Compound  Case  Functional  Remark  Result
NH$_2$/NH-terminated amorphous Si$_3$N$_4$ (4.3 NH$_2$/nm², 4.3 NH/nm²)  reaction WF6 → WF5* + F* at a full inhibitor layer of acetylacetone (enol) (bound by Hacac + NH2* → C5H7O2* + NH3; 3.4 per nm²), 1.16 nm² cell, gas at 10 Pa  transition-state theory on optB88-vdW//r²SCAN+rVV10  not checked against measurements; from a constrained structure, not a true saddle; its edge-sharing tetrahedra may be unusually reactive; one patch of a glass that a learned potential made; the product can fall back, so it assumes a further step that takes 1 s; the slab has a lower form; with estimated vibrations  log10 of the net rate per site in s⁻¹ at 250 °C, ignoring competing reactions -15.3; log10 of the net rate per site in s⁻¹ at 400 °C, ignoring competing reactions -14.6; log10 of the net rate per site in s⁻¹ at 550 °C, ignoring competing reactions -14.2
reaction of NbBr$_5$ with N$_2$H$_4$ to form Nb(NH$_2$NH)Br$_4$ and HBr in the gas phase  -  ωB97X-D3(BJ)  -  first reactant's reacting Nb–Br bond length 2.45 angstrom; Mayer bond order in reactant 1 of the Nb–Br bond involved in the reaction 1.16; atomic charge of Nb in the first reactant from Hirshfeld population analysis 0.61 e; length of the reacting H–N bond in the second reactant 1.02 angstrom; Mayer bond order of the second reactant's reacting hydrogen–nitrogen bond 0.99